Ta5Nb3N8 in Amm2
functional: HSE
heat of formation: -1.23 eV atom⁻¹

Co2AgAl in P3m1
functional: PET-OMat-S (machine-learned potential)
softest optical mode frequency at q = 0 (negative if unstable): 72.28 1/cm